Ag$_{10}$GaAl$_5$F$_{28}$ (space group #2) / r2SCAN+rVV10 / ΔE$_f$ -2.59 eV/atom
La$_2$NS (space group #166) / PBEsol / net spin moment 0.00 μB per atom